Computed values

Within PBEsol, a sheet of GeS is found to have an ionization energy of 4.60 eV.

The (100) surface of InGa2P3 in C2 (5.9 Å film) was studied in PBEsol, where its ionization energy equals 5.22 eV.